{"compound": "Ti4C2SbTe", "space_group": "P-6m2", "method": "r2SCAN", "theoretical density [g/cc]": 6.422, "avg. NN distance rNN [angstrom]": 2.349, "cell length a [angstrom]": 3.299, "c-axis lattice parameter [angstrom]": 12.75, "average distance from the Ti site to its 3 nearest neighbors [angstrom]": 2.181}